Computed values

PBEsol predicts that ordered GeS₀.₃₇₅Se₀.₆₂₅ (C2/m, #12) (external pressure of 1 GPa) has a volume of 20 Å³ per atom.
PBE predicts that Ni₂HgSi (P4/mmm, #123) (external pressure of 12 GPa) has a change in volume of -7.034 %.